First-principles data

At the r²SCAN+rVV10 level, rutile TiO2 with 2 Al for Ti and 1 O vacancy in 8 formula units (lowest arrangement found, (101) film strained 50% of the way to the lattice of IrO2, space group P1) (remark: not checked against measurements) shows a mean bond length of Al of 1.874 Å, a shortest bond of Al of 1.781 Å, an effective coordination number of Al of 5.4, a largest displacement of Al from its ideal site of 0.28 Å, a mean bond length of Ti of 1.927 Å and a shortest bond of Ti of 1.751 Å.
According to r²SCAN+rVV10, the 180° wall between polar domains on the (11-20) plane of wurtzite Al0.917B0.083N (armchair polarity-inversion boundary, single sample of random alloy occupancy over 240 sites) has a mean bond length of Al (inside a domain) of 1.884 Å, a mean bond length of B (inside a domain) of 1.667 Å, a mean bond length of Al (at the wall) of 1.878 Å and a mean bond length of B (at the wall) of 1.659 Å.
At the r²SCAN+rVV10 level, oxygen-deficient Al-doped rutile TiO2 (2 Ti-site Al and 1 O vacancy in 16 f.u.) (lowest arrangement found, (001) film at -1% biaxial strain, space group Fmm2) (remark: not checked against measurements; the rutile cell can't hold a distortion that may lower it) shows a mean bond length of Al of 1.895 Å, a shortest bond of Al of 1.868 Å, an effective coordination number of Al of 6, a largest displacement of Al from its ideal site of 0.07 Å, a mean bond length of Ti of 1.931 Å and a shortest bond of Ti of 1.757 Å.
At the r²SCAN+rVV10 level, perovskite CaTiO3 with 3 Y for Ca and 3 Al for Ti in 8 formula units (one quasi-random cell, stress-free, space group P1) (remark: not checked against measurements) shows a mean bond length of Al of 1.914 Å, a shortest bond of Al of 1.883 Å, an effective coordination number of Al of 6, a largest displacement of Al from its ideal site of 0.03 Å and a largest displacement of O from its ideal site of 0.60 Å.
At the r²SCAN+rVV10 level, the 180° wall between polar domains on the (21-30) plane of wurtzite Al0.917Y0.083N (stepped IDB* (a kink each 2½ cells), propagating through movement of those kinks, one randomly drawn configuration (216 sites)) shows a mean bond length of Al (inside a domain) of 1.901 Å, a mean bond length of Y (inside a domain) of 2.185 Å, a mean bond length of Al (at the wall) of 1.897 Å and a mean bond length of Y (at the wall) of 2.212 Å.
At the r²SCAN+rVV10 level, the Ruddlesden-Popper phase Sr2TiO4 with 1 La-for-Sr and 1 Al-for-Ti substitutions per 4 formula units (Pmm2 symmetry, lowest in energy of the configurations tested, relaxed at zero stress) (remark: not checked against measurements) shows a mean bond length of Al of 1.921 Å, a shortest bond of Al of 1.904 Å, an effective coordination number of Al of 5.9, a largest displacement of Al from its ideal site of 0.03 Å and a largest displacement of O from its ideal site of 0.16 Å.
According to r²SCAN+rVV10, a rutile TiO2 supercell (8 formula units) with 1 Al substituting for Ti and 1 F for O (most stable structure found, monoclinic Cm, (110) film epitaxially constrained to IrO2) (remark: not checked against measurements) has a mean bond length of Al of 1.922 Å, a shortest bond of Al of 1.876 Å, an effective coordination number of Al of 5.9, a largest displacement of Al from its ideal site of 0.03 Å, a mean bond length of Ti of 1.930 Å and a shortest bond of Ti of 1.799 Å.
At the r²SCAN+rVV10 level, the 180° wall between polar domains on the (10-10) plane of wurtzite Al0.750In0.250N (zigzag inversion domain boundary (IDB*), single random configuration of 216 sites) shows a mean bond length of Al (inside a domain) of 1.906 Å, a mean bond length of In (inside a domain) of 2.122 Å, a mean bond length of Al (at the wall) of 1.898 Å and a mean bond length of In (at the wall) of 2.127 Å.